{"formula": "trigonal Sn2Nb3HfC2", "sg": "P3m1, No. 156", "xc": "r2SCAN", "⟨ε2^inter⟩ (800–2500 nm)": 35}
{"formula": "tetragonal ZnCoY2C", "sg": "P4/mmm, No. 123", "xc": "r2SCAN", "⟨ε2^inter⟩ (800–2500 nm)": 25}
{"formula": "orthorhombic AlTi2B2", "sg": "Cmmm, No. 65", "xc": "r2SCAN", "⟨ε2^inter⟩ (800–2500 nm)": 28}
{"formula": "CuRh2Se4", "sg": "C2/m", "xc": "r2SCAN", "⟨ε2^inter⟩ (800–2500 nm)": 23}
{"formula": "tetragonal NiCe2O2Se2", "sg": "P-4m2, No. 115", "xc": "r2SCAN", "⟨ε2^inter⟩ (800–2500 nm)": 13}
{"formula": "orthorhombic AuTi2C", "sg": "Cmcm, No. 63", "xc": "r2SCAN", "⟨ε2^inter⟩ (800–2500 nm)": 35}
{"formula": "tetragonal AlZn2LaGe", "sg": "P4/nmm, No. 129", "xc": "r2SCAN", "⟨ε2^inter⟩ (800–2500 nm)": 36}
{"formula": "hexagonal MgYSi", "sg": "P-62m, No. 189", "xc": "r2SCAN", "⟨ε2^inter⟩ (800–2500 nm)": 21}
{"formula": "orthorhombic Sn2Ga3RhScY2", "sg": "Amm2, No. 38", "xc": "r2SCAN", "⟨ε2^inter⟩ (800–2500 nm)": 20}
{"formula": "Y3RhIn3Ge2", "sg": "P-62m", "xc": "r2SCAN", "⟨ε2^inter⟩ (800–2500 nm)": 14}
{"formula": "hexagonal Ga2Au2HfSc", "sg": "P-6m2, No. 187", "xc": "r2SCAN", "⟨ε2^inter⟩ (800–2500 nm)": 24}
{"formula": "orthorhombic SnIn4Ca3", "sg": "Cmcm, No. 63", "xc": "r2SCAN", "⟨ε2^inter⟩ (800–2500 nm)": 25}
{"formula": "rhombohedral Au4AgMg2Y", "sg": "R-3m, No. 166", "xc": "r2SCAN", "⟨ε2^inter⟩ (800–2500 nm)": 42}
{"formula": "orthorhombic Sn2Th", "sg": "Cmcm, No. 63", "xc": "r2SCAN", "⟨ε2^inter⟩ (800–2500 nm)": 41}
{"formula": "tetragonal Ga12PdLa2", "sg": "P4/nbm, No. 125", "xc": "r2SCAN", "⟨ε2^inter⟩ (800–2500 nm)": 47}
{"formula": "MnCo5", "sg": "P4/mmm", "xc": "r2SCAN", "⟨ε2^inter⟩ (800–2500 nm)": 29}
{"formula": "tetragonal Ag3PdBa2Sb4", "sg": "P-4m2, No. 115", "xc": "r2SCAN+rVV10", "⟨ε2^inter⟩ (800–2500 nm)": 25}
{"formula": "tetragonal Zn4AgPd5", "sg": "P4/mmm, No. 123", "xc": "r2SCAN", "⟨ε2^inter⟩ (800–2500 nm)": 17}
{"formula": "monoclinic Sn2Ru2Y2C", "sg": "C2/m, No. 12", "xc": "r2SCAN", "⟨ε2^inter⟩ (800–2500 nm)": 25}
{"formula": "tetragonal AlPt3La2Si4", "sg": "P-4m2, No. 115", "xc": "r2SCAN", "⟨ε2^inter⟩ (800–2500 nm)": 24}
{"formula": "TiMnCo2Pt2Al2", "sg": "P-4m2", "xc": "r2SCAN", "⟨ε2^inter⟩ (800–2500 nm)": 12}
{"formula": "monoclinic La2C2F", "sg": "C2/c, No. 15", "xc": "r2SCAN", "⟨ε2^inter⟩ (800–2500 nm)": 13}
{"formula": "SmGa2", "sg": "P6/mmm", "xc": "r2SCAN", "⟨ε2^inter⟩ (800–2500 nm)": 11}
{"formula": "hexagonal GaHfNi2", "sg": "P63/mmc, No. 194", "xc": "r2SCAN", "⟨ε2^inter⟩ (800–2500 nm)": 23}
{"formula": "orthorhombic Au3PdSr2", "sg": "Pmm2, No. 25", "xc": "r2SCAN", "⟨ε2^inter⟩ (800–2500 nm)": 11}
{"formula": "orthorhombic Sn4PtRhSr2", "sg": "Amm2, No. 38", "xc": "r2SCAN", "⟨ε2^inter⟩ (800–2500 nm)": 23}
{"formula": "Sc4SiSe3", "sg": "I4/mmm", "xc": "r2SCAN", "⟨ε2^inter⟩ (800–2500 nm)": 9.2}
{"formula": "ZrSiS", "sg": "P4/nmm", "xc": "r2SCAN", "⟨ε2^inter⟩ (800–2500 nm)": 11}
{"formula": "Lu5NiPb3", "sg": "P63/mcm", "xc": "r2SCAN", "⟨ε2^inter⟩ (800–2500 nm)": 31}
{"formula": "MgPt5Au2", "sg": "I4/mmm", "xc": "r2SCAN", "⟨ε2^inter⟩ (800–2500 nm)": 67}
{"formula": "tetragonal Ni9Nb2Mg", "sg": "P4/mmm, No. 123", "xc": "r2SCAN", "⟨ε2^inter⟩ (800–2500 nm)": 43}
{"formula": "hexagonal AlMg4B10", "sg": "P6/mmm, No. 191", "xc": "r2SCAN", "⟨ε2^inter⟩ (800–2500 nm)": 6.0}